Calculated properties

At the r2SCAN+rVV10 level, triclinic C4H12N2O8P2Zn2 (P-1) shows an electrons per atom (filled shells, C 2p) of 2.9, a band centre from the valence band top (filled shells, C 2p) of -5.23 eV, an electrons per atom (filled shells, P 3p) of 1.1, a band centre from the valence band top (filled shells, P 3p) of -4.81 eV, an electrons per atom (filled shells, O 2p) of 5.1 and a band centre from the valence band top (filled shells, O 2p) of -2.67 eV.

At the HSE06 level, monoclinic KRbGeSe2S (C2/m) shows a calculated band gap of 2.76 eV.

At the r2SCAN+rVV10 level, monoclinic PtBa8O2 (C2/m) shows a calculated band gap of 0.00 eV.

At the r2SCAN level, orthorhombic TiPN3 (Amm2) shows a mean Bader basin volume (Ti) of 8.1 Å³, a mean Bader basin volume (P) of 3.7 Å³ and a mean Bader basin volume (N) of 16.6 Å³.

According to r2SCAN+U, Ba2CrO3F (P4/nmm) has a distance to the next valence band of its spin of 0.00 eV.

At the r2SCAN+rVV10 shifted to the HSE06 gap level, rhombohedral ScSiSe3 (R-3) shows a refractive index at 589 nm (across c) of 3.22 and a refractive index at 589 nm (along c) of 2.75.

According to r2SCAN, rhombohedral BiFrF6 (R-3) has a mean Bader basin volume (Fr) of 40.2 Å³, a mean Bader basin volume (Bi) of 11.6 Å³ and a mean Bader basin volume (F) of 17.5 Å³.

At the r2SCAN level, hexagonal AlZn7 (P-6m2) shows a plasma frequency of 7.77 eV, a rms Fermi velocity of 12.4 ×10⁵ m/s, a resistivity times mean free path of 11.2 ×10⁻¹⁶ Ω m², a lowest plasma frequency of 6.71 eV, a highest plasma frequency of 9.56 eV and a resistivity times mean free path along best axis of 8.40 ×10⁻¹⁶ Ω m².